Calculated properties

| Compound | Symmetry | Case | Method | Result |
|---|---|---|---|---|
| PtMgLiSb | F-43m | (110) face, slab thickness = 4.6 Å | r2SCAN+rVV10 | DOS within ~0.2 eV of EF 0.287 states/eV per atom |
| YPt2GaGe | P4/nmm | (100) surface, 4.1 Å film | r²SCAN | DOS within ~0.2 eV of EF 0.497 states/eV per atom |
| MnFeAl2 | Fm-3m | (110) surface, 4.1 Å film | WC | DOS within ~0.2 eV of EF 0.632 states/eV per atom; spin polarization near the Fermi level -29.33 %; max. atomic spin moment ms 2.794 μB |
| PdRh3 | P4/mmm | (110) face, slab thickness = 3.8 Å | r2SCAN+SOC | DOS within ~0.2 eV of EF 2.236 states/eV per atom |